Relaxed structures from a DFT study of Si on Hf's site near the interface of amorphous HfO2 on amorphous In3GaZn2O8

They can include metastable forms and reference structures, such as a clean host or a free molecule. Learned potentials proposed many of the starting structures, and made any amorphous part.

A periodic cell (Ga10Hf39In30O160SiZn20, charge +4), relaxed in HSE06:
260
Lattice="11 0 0 0 11 0 0 0 26.6804" pbc="T T T"
O 4.369 5.743 0.321
In 1.737 9.238 0.314
O 5.095 10.982 0.51
Ga 0.83 4.076 0.747
O 3.504 8.268 0.71
O 10.485 5.368 0.88
In 9.636 1.819 0.962
Zn 5.085 1.857 1.092
O 0.424 7.751 1.098
O 7.034 5.284 1.412
Zn 6.904 7.373 1.445
O 8.861 7.343 1.528
O 7.461 9.677 1.477
In 9.63 9.388 1.807
O 0.59 2.584 1.889
O 0.714 10.182 1.929
In 1.877 0.933 1.997
O 1.934 5.054 1.969
In 4.851 9.507 1.982
In 3.671 6.496 2.099
In 8.899 5.264 2.338
Zn 7.232 0.379 2.373
O 3.562 2.137 2.412
Ga 0.751 6.461 2.413
O 9.254 0.404 2.487
O 6.44 2.257 2.509
Zn 5.948 4.116 2.46
O 9.171 3.204 2.761
O 5.383 7.61 2.763
O 3.116 10.393 2.948
Zn 3.024 3.796 3.272
O 2.142 7.348 3.269
O 4.601 5.022 3.448
O 10.498 5.959 3.646
O 5.769 10.675 3.58
Zn 4.237 0.857 3.824
In 1.565 9.225 3.767
O 10.276 9.084 3.902
Zn 7.78 2.424 3.951
In 10.984 3.371 3.984
O 7.898 5.635 4.22
O 0.664 1.291 4.286
In 9.956 0.111 4.526
In 5.748 6.575 4.66
In 9.23 7.381 4.677
O 1.84 3.939 4.77
O 8.014 0.653 4.934
O 7.265 8.076 4.912
In 6.626 9.916 5.359
O 3.467 1.33 5.476
O 7.059 3.079 5.646
O 9.784 3.665 5.64
Ga 8.076 4.647 5.818
O 3.834 6.879 5.76
O 1.864 9.188 5.832
In 1.521 1.251 6.234
In 2.572 5.24 6.203
O 6.295 5.465 6.316
O 4.736 9.699 6.396
O 10.688 0.053 6.537
O 9.88 7.944 6.556
Ga 3.382 8.428 6.619
Zn 5.479 3.577 6.801
Ga 4.244 0.423 6.875
In 7.622 1.438 6.913
Zn 0.291 9.186 6.979
O 7.445 10.382 7.228
O 5.564 1.57 7.399
O 8.774 5.329 7.428
O 3.789 4.178 7.451
O 0.987 5.505 7.47
In 10.513 3.98 7.656
O 2.722 0.379 7.89
O 0.81 2.289 7.938
Ga 9.116 7.063 7.924
O 9.04 2.295 8.099
Zn 6.445 6.017 8.115
O 2.931 8.101 8.444
In 10.296 0.579 8.563
O 7.517 7.565 8.749
O 6.336 4.062 8.788
O 0.494 9.749 8.906
Zn 1.353 6.659 8.981
In 7.02 9.668 9.091
O 10.354 7.01 9.291
Zn 5.397 1.34 9.388
Zn 2.111 2.039 9.36
In 4.32 4.457 9.452
In 2.616 9.958 9.463
O 4.974 10.408 9.604
O 5.284 6.401 9.722
O 7.248 1.252 9.815
In 7.976 3.319 9.771
O 9.961 4.246 9.81
O 9.033 10.034 9.751
O 3.978 2.484 9.924
O 2.668 5.615 10.198
Ga 10.478 8.775 10.267
O 10.386 1.201 10.529
In 3.691 7.373 10.592
O 2.28 0.523 10.756
Ga 9.731 5.903 10.79
O 1.239 7.865 10.778
In 6.913 7.052 10.981
O 1.601 3.005 11.186
O 7.934 5.277 11.213
O 6.617 9.087 11.174
In 8.513 0.544 11.261
O 9.111 7.647 11.322
O 3.484 9.162 11.514
Ga 5.109 10.131 11.545
In 10.572 3.04 11.551
Zn 0.708 0.36 11.815
In 3.529 1.946 11.937
O 8.489 2.71 11.863
In 2.03 4.819 12.051
O 10.761 9.665 12.111
O 3.981 4.034 12.242
O 10.801 5.216 12.211
O 5.408 0.912 12.269
O 5.169 6.798 12.461
In 1.249 8.289 12.793
Zn 7.965 4.241 12.903
In 9.039 8.695 13.092
O 8.14 10.689 13.109
O 10.774 1.521 13.163
Ga 4.904 5.175 13.274
O 2.126 6.427 13.473
O 2.575 1.023 13.575
O 5.176 9.865 13.608
O 6.402 4.344 13.929
Zn 5.75 8.032 13.901
O 1.207 3.896 13.981
O 10.566 7.494 13.972
O 7.605 7.645 14.08
Hf 6.348 0.449 14.157
Zn 3.346 10.345 14.245
Hf 0.114 5.612 14.32
Zn 9.674 0.554 14.469
Hf 1.121 2 14.648
O 2.162 8.794 14.641
O 9.188 4.745 14.694
O 4.234 5.317 15.053
O 5.324 2.004 15.181
O 0.385 0.074 15.405
O 8.04 0.646 15.399
Hf 3.012 7.013 15.372
Zn 8.098 6.653 15.603
O 4.794 7.978 15.644
O 10.379 2.671 15.748
Hf 5.741 4.009 15.826
Si 9.165 3.678 15.971
O 1.286 6.082 15.96
O 5.805 10.703 16.035
O 2.488 2.237 16.17
O 3.127 10.667 16.22
O 7.699 3.045 16.272
O 6.801 5.524 16.594
Hf 1.33 9.844 16.629
Hf 4.404 1.085 16.795
O 9.755 6.04 16.902
O 7.537 8.027 17.038
Hf 5.727 9.001 17.105
Hf 7.909 1.081 17.332
O 9.44 4.692 17.329
O 2.457 7.927 17.318
O 10.713 8.45 17.284
O 4.473 3.519 17.404
O 9.471 10.783 17.686
Hf 2.412 3.165 17.826
Hf 0.656 6.775 17.819
O 0.852 4.546 17.978
O 6.038 1.398 18.152
O 9.295 2.187 18.321
Hf 8.943 8.91 18.331
Hf 6.805 6.275 18.437
O 5.212 7.451 18.434
O 1.302 10.7 18.449
O 4.49 9.969 18.474
O 7.195 10.105 18.483
O 3.495 1.695 18.631
O 2.024 5.131 18.659
O 1.008 2.175 19.02
Hf 10.541 0.621 19.229
O 6.088 4.748 19.297
Hf 10.248 3.707 19.423
O 8.3 7.217 19.449
Hf 3.536 8.239 19.415
Hf 5.337 2.938 19.499
O 10.667 5.935 19.533
O 1.438 7.748 19.693
O 10.016 9.514 19.955
Hf 2.529 0.673 20.12
Hf 5.912 10.655 20.053
O 8.686 4.499 20.418
O 6.916 2.381 20.486
O 3.532 6.496 20.523
O 4.572 1.033 20.715
O 9.95 2.038 20.694
O 2.688 9.719 20.728
Hf 1.476 5.854 20.781
O 5.028 9.012 20.859
O 0.643 0.206 20.997
O 0.553 4.029 21.018
O 4.311 3.671 21.096
Hf 9.268 6.317 21.101
Hf 0.642 9.123 21.239
O 7.317 10.573 21.392
O 2.334 1.927 21.713
O 0.081 6.995 21.879
Hf 7.606 3.491 21.962
O 8.074 7.593 22.089
Hf 0.362 2.138 22.159
Hf 4.406 5.483 22.192
O 6.432 5.188 22.315
O 2.282 5.685 22.581
Hf 3.908 9.131 22.638
Hf 4.205 2.152 22.674
Hf 8.21 9.501 22.71
O 1.971 8.565 22.793
O 10.24 9.411 22.797
O 8.872 5.231 22.909
O 4.202 0.043 23.107
O 6.26 2.382 23.173
O 8.97 2.584 23.249
O 4.797 7.337 23.178
O 4.077 4.066 23.599
O 0.615 0.687 23.731
O 0.488 3.275 23.825
Hf 7.271 6.548 23.768
Hf 1.388 6.913 23.919
O 8.634 10.893 24.245
O 7.254 8.604 24.258
Hf 7.564 1.693 24.647
O 3.256 1.849 24.566
Hf 9.741 4.226 24.558
Hf 10.524 10.252 24.732
O 3.813 9.181 24.815
O 6.15 0.209 24.912
O 10.964 5.912 24.896
O 5.784 5.81 24.983
O 2.843 6.318 25.076
O 0.63 8.524 25.247
Hf 4.147 0.115 25.273
Hf 1.199 1.898 25.294
O 8.027 3.52 25.409
O 8.495 6.176 25.351
Hf 3.861 4.319 25.594
Hf 4.54 7.385 25.627
Hf 7.296 9.914 26.103
O 10.877 0.556 26.211
O 10.588 3.102 26.176
O 9.302 9.136 26.195
O 2.165 3.524 26.273
Zn 6.748 4.643 26.305
O 5.274 3.161 26.373
Hf 10.027 7.104 26.369
O 2.405 0.286 26.502
O 7.981 0.974 26.59
O 6.081 8.293 26.576

A periodic cell (Ga10Hf39In30O160SiZn20, charge +3, net moment 1 μB), relaxed in HSE06:
260
Lattice="11 0 0 0 11 0 0 0 26.6804" pbc="T T T"
O 4.352 5.761 0.314
In 1.727 9.249 0.286
O 5.078 10.996 0.508
O 3.482 8.274 0.71
Ga 0.823 4.075 0.752
O 10.5 5.386 0.888
In 9.622 1.819 0.955
Zn 5.082 1.866 1.084
O 0.416 7.77 1.103
O 7.022 5.297 1.425
Zn 6.907 7.393 1.438
O 8.863 7.343 1.54
O 7.454 9.66 1.474
In 9.633 9.385 1.796
O 0.597 2.589 1.902
O 0.721 10.188 1.927
In 1.886 0.934 1.982
O 1.94 5.052 1.969
In 4.85 9.504 1.96
In 3.676 6.504 2.098
Zn 7.231 0.381 2.329
In 8.9 5.266 2.326
O 3.566 2.142 2.405
Ga 0.75 6.461 2.398
O 9.256 0.398 2.477
O 6.434 2.255 2.512
Zn 5.952 4.112 2.463
O 9.172 3.204 2.75
O 5.382 7.614 2.766
O 3.126 10.398 2.942
Zn 3.027 3.8 3.259
O 2.142 7.338 3.269
O 4.607 5.021 3.449
O 10.51 5.945 3.639
O 5.782 10.673 3.56
In 1.58 9.223 3.749
Zn 4.257 0.86 3.801
Zn 7.791 2.41 3.935
O 10.292 9.076 3.895
In 0.001 3.37 3.965
O 7.916 5.618 4.219
O 0.676 1.287 4.281
In 9.977 0.099 4.511
In 5.779 6.558 4.65
In 9.255 7.369 4.667
O 1.86 3.922 4.773
O 8.036 0.64 4.914
O 7.292 8.062 4.889
In 6.644 9.9 5.322
O 3.498 1.323 5.46
O 7.096 3.064 5.64
O 9.823 3.675 5.629
O 3.87 6.858 5.744
Ga 8.11 4.633 5.817
O 1.9 9.165 5.814
In 1.553 1.239 6.213
In 2.617 5.221 6.193
O 6.332 5.455 6.315
O 4.764 9.679 6.372
O 10.73 0.013 6.52
O 9.92 7.909 6.549
Ga 3.415 8.405 6.602
Ga 4.273 0.402 6.85
Zn 5.519 3.556 6.792
In 7.648 1.4 6.889
Zn 0.339 9.145 6.97
O 7.481 10.342 7.191
O 5.597 1.538 7.378
O 3.829 4.155 7.443
O 8.809 5.3 7.44
O 1.04 5.5 7.466
In 10.579 3.967 7.633
O 2.757 0.357 7.869
O 0.864 2.274 7.914
Ga 9.156 7.04 7.925
O 9.102 2.254 8.031
Zn 6.496 5.992 8.118
O 2.984 8.067 8.428
In 10.34 0.524 8.533
O 7.558 7.554 8.736
O 6.384 4.009 8.752
O 0.562 9.697 8.9
Zn 1.417 6.632 8.992
In 7.062 9.662 9.067
Zn 2.169 2.016 9.336
O 10.397 6.976 9.293
Zn 5.452 1.306 9.374
In 4.379 4.431 9.441
In 2.696 9.93 9.442
O 5.003 10.38 9.591
O 7.318 1.16 9.736
In 8.066 3.256 9.659
O 5.34 6.371 9.72
O 9.095 9.973 9.721
O 10.036 4.196 9.784
O 4.045 2.459 9.911
O 2.734 5.574 10.203
Ga 10.541 8.722 10.262
O 10.417 1.171 10.473
In 3.748 7.335 10.613
O 2.342 0.499 10.729
Ga 9.77 5.854 10.776
O 1.306 7.785 10.793
In 6.973 7.06 10.978
O 7.95 5.237 11.069
In 8.557 0.471 11.237
O 1.678 2.982 11.152
O 6.677 9.1 11.155
O 9.139 7.591 11.339
In 10.643 2.992 11.541
O 3.53 9.138 11.502
Ga 5.156 10.114 11.553
Zn 0.747 0.298 11.73
O 8.531 2.637 11.762
In 3.598 1.919 11.92
In 2.097 4.777 12.056
O 10.829 9.603 12.054
O 5.485 0.901 12.231
O 10.816 5.156 12.2
O 4.066 4.016 12.257
O 5.221 6.806 12.449
Zn 7.751 4.082 12.618
In 1.342 8.272 12.805
O 10.886 1.45 13.06
In 9.122 8.687 13.102
O 8.223 10.688 13.123
Ga 4.935 5.198 13.303
O 2.21 6.388 13.506
O 2.731 0.983 13.587
O 5.222 9.855 13.602
O 1.235 3.827 13.934
O 6.537 4.474 13.9
Zn 5.788 8.028 13.929
O 10.652 7.48 13.953
O 7.654 7.647 14.054
Hf 6.356 0.466 14.187
Hf 0.216 5.582 14.29
Zn 3.438 10.3 14.362
Zn 9.677 0.638 14.487
Hf 1.223 1.895 14.587
O 2.234 8.755 14.673
O 5.412 2.086 15.108
O 4.321 5.336 15.067
O 9.53 4.88 15.181
O 0.427 10.977 15.325
O 7.988 0.689 15.41
Hf 3.062 6.979 15.444
O 10.311 2.351 15.457
Zn 8.066 6.662 15.589
O 4.792 8.033 15.655
Hf 5.939 4.045 15.836
O 1.285 5.985 16.04
O 5.699 10.807 16.054
O 2.43 2.455 16.161
Si 9.568 3.556 16.193
O 3.059 10.834 16.266
O 7.968 3.18 16.471
O 6.721 5.684 16.584
Hf 1.334 9.853 16.656
Hf 4.321 1.365 16.772
O 7.503 8.125 17.021
Hf 5.684 9.101 17.143
O 4.743 3.464 17.302
O 9.497 6.245 17.335
O 2.478 7.92 17.332
O 10.772 8.427 17.343
Hf 7.817 1.051 17.366
O 10.743 3.874 17.393
O 9.434 10.764 17.651
Hf 1.838 3.308 17.83
Hf 0.739 6.722 17.897
O 8.831 5.355 18.007
O 5.918 1.381 18.217
Hf 8.949 8.891 18.293
O 5.196 7.537 18.445
O 9.11 2.06 18.501
Hf 6.792 6.329 18.477
O 4.43 10.013 18.537
O 7.164 10.161 18.492
O 1.228 10.777 18.451
O 3.275 2.014 18.612
O 2.012 5.105 18.699
O 0.789 2.201 19.12
Hf 10.404 0.569 19.309
O 5.993 4.848 19.337
Hf 5.185 3.046 19.442
Hf 10.077 3.663 19.492
O 10.688 5.872 19.54
O 8.254 7.326 19.539
Hf 3.552 8.274 19.463
O 1.444 7.727 19.704
O 9.986 9.528 19.96
Hf 5.87 10.773 20.043
Hf 2.458 0.741 20.059
O 6.754 2.439 20.495
O 8.581 4.549 20.489
O 3.564 6.597 20.632
O 4.455 1.101 20.659
Hf 1.503 5.765 20.715
O 2.641 9.764 20.728
O 9.81 2.005 20.804
O 5.015 9.096 20.897
O 0.602 0.218 21.014
O 4.239 3.743 21.125
O 0.427 4.013 21.07
Hf 9.26 6.347 21.134
Hf 0.638 9.12 21.241
O 7.286 10.633 21.393
O 2.27 1.96 21.698
O 0.086 6.996 21.856
Hf 7.51 3.489 21.97
O 8.065 7.615 22.131
Hf 0.303 2.141 22.168
Hf 4.385 5.525 22.233
O 6.405 5.211 22.358
O 2.245 5.648 22.567
Hf 3.878 9.174 22.631
Hf 4.135 2.192 22.651
Hf 8.173 9.54 22.701
O 1.942 8.582 22.806
O 10.204 9.427 22.791
O 8.853 5.277 22.954
O 4.185 0.08 23.097
O 6.195 2.392 23.209
O 4.772 7.391 23.238
O 8.889 2.618 23.29
O 4.043 4.079 23.624
O 0.592 0.684 23.744
O 0.432 3.267 23.849
Hf 7.268 6.571 23.792
Hf 1.357 6.895 23.869
O 7.243 8.633 24.274
O 8.606 10.916 24.255
O 3.204 1.86 24.553
Hf 9.698 4.231 24.569
Hf 7.517 1.719 24.67
Hf 10.496 10.254 24.723
O 3.767 9.225 24.83
O 6.128 0.209 24.913
O 10.939 5.919 24.889
O 5.763 5.827 24.986
O 2.815 6.331 25.059
O 0.596 8.519 25.243
Hf 4.127 0.148 25.262
Hf 1.169 1.903 25.297
O 8.468 6.193 25.396
O 8.011 3.523 25.476
Hf 3.837 4.335 25.601
Hf 4.507 7.408 25.599
Hf 7.277 9.914 26.094
O 10.851 0.554 26.217
O 10.571 3.111 26.202
O 9.285 9.141 26.2
O 2.149 3.525 26.276
Zn 6.72 4.675 26.312
O 5.257 3.165 26.364
Hf 10.032 7.116 26.36
O 2.389 0.308 26.51
O 7.944 0.971 26.615
O 6.047 8.305 26.58

A periodic cell (Ga10Hf39In30O160SiZn20, charge +2), relaxed in HSE06:
260
Lattice="11 0 0 0 11 0 0 0 26.6804" pbc="T T T"
O 4.346 5.775 0.311
In 1.73 9.237 0.273
O 5.066 0.021 0.519
O 3.499 8.287 0.702
Ga 0.834 4.074 0.757
O 10.504 5.384 0.899
In 9.648 1.816 0.962
Zn 5.084 1.882 1.106
O 0.428 7.767 1.102
O 7.04 5.306 1.423
Zn 6.91 7.393 1.425
O 8.865 7.356 1.537
O 7.437 9.678 1.469
In 9.617 9.396 1.795
In 1.913 0.935 1.919
O 0.609 2.577 1.908
O 0.704 10.204 1.897
O 1.944 5.069 1.961
In 4.858 9.523 1.962
In 3.669 6.525 2.096
Zn 7.221 0.402 2.336
In 8.907 5.274 2.349
O 3.57 2.147 2.43
Ga 0.745 6.463 2.407
O 9.24 0.408 2.49
O 6.458 2.282 2.511
Zn 5.953 4.132 2.453
O 9.184 3.211 2.772
O 5.385 7.628 2.754
O 3.113 10.406 2.918
Zn 3.026 3.818 3.255
O 2.131 7.368 3.262
O 4.609 5.04 3.438
O 5.76 10.701 3.567
O 10.492 5.991 3.651
In 1.532 9.255 3.707
Zn 4.2 0.846 3.849
O 10.254 9.094 3.892
Zn 7.779 2.442 3.969
In 0.001 3.331 4.005
O 7.898 5.63 4.241
O 0.641 1.27 4.336
In 9.928 0.104 4.537
O 1.843 3.986 4.737
In 5.752 6.583 4.658
In 9.225 7.39 4.681
O 7.997 0.673 4.947
O 7.265 8.094 4.888
In 6.613 9.931 5.339
O 3.439 1.286 5.515
O 9.794 3.663 5.645
O 7.062 3.094 5.679
O 3.809 6.898 5.691
Ga 8.087 4.652 5.848
O 1.83 9.297 5.766
In 2.572 5.253 6.194
In 1.506 1.08 6.272
O 6.306 5.509 6.343
O 4.728 9.685 6.365
Ga 3.327 8.452 6.539
O 9.888 7.888 6.576
O 10.628 10.991 6.558
Zn 5.495 3.596 6.849
Ga 4.245 0.392 6.912
In 7.619 1.431 6.942
Zn 0.3 9.138 7
O 7.433 10.366 7.217
O 5.554 1.571 7.389
O 3.811 4.243 7.463
O 8.793 5.267 7.472
O 1.008 5.453 7.493
In 10.549 3.93 7.667
O 2.741 0.279 7.949
O 0.819 2.202 7.951
Ga 9.143 6.993 7.956
O 9.061 2.288 8.099
Zn 6.337 6.049 8.154
O 2.776 8.083 8.277
In 10.282 0.552 8.585
O 6.301 4.096 8.821
O 7.524 7.518 8.759
O 0.477 9.738 8.913
Zn 1.444 6.664 8.979
In 7.032 9.622 9.078
O 10.405 6.966 9.304
Zn 5.404 1.333 9.381
Zn 2.123 1.91 9.365
In 4.255 4.481 9.489
In 2.63 9.782 9.535
O 5.058 10.397 9.593
O 7.262 1.291 9.75
In 7.978 3.362 9.769
O 9.995 4.214 9.825
O 5.202 6.43 9.813
O 9.024 10.018 9.762
O 3.969 2.473 9.891
O 2.605 5.594 10.294
Ga 10.498 8.744 10.255
O 10.385 1.157 10.561
O 2.31 0.439 10.776
Ga 9.764 5.854 10.826
O 1.27 7.957 10.801
In 6.933 7.013 10.96
In 3.684 7.162 11.131
In 8.457 0.564 11.24
O 1.61 2.918 11.246
O 7.958 5.246 11.235
O 6.694 9.062 11.201
O 9.15 7.615 11.296
O 3.587 9.138 11.478
Ga 5.18 10.111 11.535
In 10.565 2.998 11.578
Zn 0.708 0.329 11.805
O 8.48 2.682 11.826
In 3.58 1.917 11.898
O 5.456 0.899 12.245
O 3.95 4.02 12.242
In 1.961 4.739 12.177
O 10.763 9.656 12.176
O 10.78 5.137 12.274
O 5.339 6.726 12.541
In 1.151 8.163 12.865
Zn 7.96 4.158 12.969
In 9.041 8.732 13.008
O 8.152 10.735 13.103
O 10.809 1.532 13.228
O 2.578 6.557 13.225
Ga 4.888 5.11 13.328
O 2.709 0.983 13.589
O 5.191 9.866 13.608
O 6.302 4.11 13.864
O 10.535 7.325 13.927
O 1.163 3.828 14.041
Zn 5.752 8.039 13.954
O 7.618 7.889 14.12
Hf 6.344 0.459 14.204
Zn 3.4 10.238 14.323
Zn 9.667 0.523 14.419
Hf 10.841 5.375 14.528
Hf 1.313 1.874 14.62
O 8.987 4.521 14.626
O 2.099 8.782 14.66
O 4.324 5.353 15.108
O 5.29 1.986 15.197
O 8.059 0.718 15.379
Hf 3.051 7.01 15.365
O 0.376 0.164 15.466
Zn 8.383 7.044 15.558
O 4.796 8.031 15.664
Hf 5.799 3.931 15.826
O 1.38 5.949 15.844
O 5.799 10.727 16.072
O 2.424 2.316 16.232
O 3.067 10.717 16.235
O 10.429 3.661 16.309
O 7.178 5.465 16.328
O 9.821 6.027 16.332
O 7.649 3.078 16.418
Si 8.741 4.45 16.4
Hf 1.306 9.8 16.694
Hf 4.34 1.158 16.854
O 7.606 8.004 17.091
O 2.411 7.883 17.247
Hf 5.781 8.989 17.172
Hf 7.881 1.114 17.324
O 4.498 3.458 17.34
O 0.2 4.096 17.44
O 10.75 8.383 17.353
Hf 0.624 6.54 17.668
O 9.485 10.756 17.653
Hf 2.214 3.316 17.904
O 8.686 4.683 18.067
O 5.997 1.366 18.218
Hf 7.094 6.131 18.349
O 9.276 2.07 18.362
O 5.316 7.417 18.404
Hf 9.004 8.921 18.37
O 4.497 9.961 18.482
O 7.211 10.097 18.498
O 1.308 10.706 18.47
O 3.424 1.83 18.671
O 2.094 5.191 18.668
O 0.958 2.202 19.089
O 6.013 4.805 19.177
Hf 10.517 0.613 19.259
Hf 10.059 3.702 19.382
O 10.68 5.881 19.441
Hf 3.623 8.182 19.41
Hf 5.286 3.006 19.459
O 8.361 7.229 19.494
O 1.498 7.746 19.709
O 10.025 9.552 19.994
Hf 5.921 10.706 20.04
Hf 2.525 0.697 20.121
O 6.862 2.461 20.498
O 8.665 4.529 20.595
Hf 1.527 5.803 20.626
O 3.63 6.565 20.607
O 4.554 1.053 20.72
O 9.878 2 20.724
O 2.726 9.727 20.729
O 5.069 9.043 20.867
O 0.667 0.218 21.01
O 0.457 4.053 21.023
O 4.324 3.715 21.114
Hf 9.317 6.33 21.132
Hf 0.712 9.1 21.201
O 7.333 10.618 21.384
O 2.331 1.971 21.711
O 0.122 7 21.833
Hf 7.554 3.507 22.002
Hf 0.346 2.196 22.104
O 8.089 7.6 22.096
Hf 4.404 5.512 22.223
O 6.426 5.211 22.357
O 2.273 5.659 22.51
Hf 3.919 9.153 22.611
Hf 4.19 2.171 22.662
Hf 8.238 9.518 22.677
O 1.984 8.574 22.804
O 10.257 9.406 22.789
O 8.869 5.298 23.002
O 4.212 0.057 23.107
O 6.233 2.377 23.225
O 4.818 7.379 23.229
O 8.939 2.614 23.282
O 4.061 4.067 23.617
O 0.615 0.704 23.717
O 0.459 3.286 23.827
Hf 7.286 6.573 23.786
Hf 1.378 6.878 23.828
O 8.644 10.907 24.237
O 7.302 8.63 24.255
O 3.245 1.851 24.564
Hf 9.729 4.233 24.571
Hf 7.565 1.7 24.664
Hf 10.541 10.262 24.694
O 3.792 9.209 24.822
O 6.159 0.2 24.924
O 10.96 5.925 24.889
O 5.783 5.818 24.989
O 2.841 6.317 25.02
O 0.62 8.519 25.231
Hf 4.151 0.13 25.265
Hf 1.188 1.915 25.265
O 8.473 6.204 25.419
O 8.034 3.514 25.462
Hf 3.857 4.335 25.597
Hf 4.521 7.4 25.595
Hf 7.317 9.903 26.079
O 10.875 0.574 26.194
O 10.598 3.117 26.201
O 9.318 9.153 26.204
O 2.169 3.524 26.28
Zn 6.757 4.675 26.308
O 5.272 3.191 26.398
Hf 10.047 7.118 26.358
O 2.4 0.293 26.494
O 6.075 8.303 26.548
O 7.983 0.965 26.606
